First-principles data

According to HSE06, tetragonal Cs₂HfBr₄ClI [I4mm, tetragonal] has an enthalpy of formation of -1.88 eV per atom.
According to GGA-PBEsol, tetragonal RuRh₂NiAl₄ [P4mm, tetragonal] has an enthalpy of formation of -0.89 eV per atom.
According to PET-OMat-S (machine-learned potential), monoclinic LuSc₃C₃ [Cc, monoclinic] has an enthalpy of formation of -0.48 eV per atom.
According to WC, BiInO3 [Pna21] (remark: doubtful: it includes the strain energy of another functional's geometry) has an enthalpy of formation of -1.42 eV per atom.
According to PET-OMat-S (machine-learned potential), monoclinic Ta₂Nb₂C₅ [Cm, monoclinic] has an enthalpy of formation of -0.14 eV per atom.
At the mBEEF level, hexagonal TeAsCl [P6₃mc, hexagonal] (remark: doubtful: it includes the strain energy of another functional's geometry) shows an enthalpy of formation of -0.36 eV per atom.
According to PBEsol+D3(BJ), hexagonal UPdSn [P6₃/mmc, hexagonal] (remark: doubtful: it includes the strain energy of another functional's geometry) has an enthalpy of formation of -0.36 eV per atom.
At the HSE06 level, orthorhombic La₃Pd [Cmcm, orthorhombic] (remark: doubtful: it includes the strain energy of another functional's geometry) shows an enthalpy of formation of -0.47 eV per atom.